{"formula": "Ge3PbC4", "sg": "P-6m2, No. 187", "xc": "rev-vdW-DF2", "computed E_g [eV]": 0.00}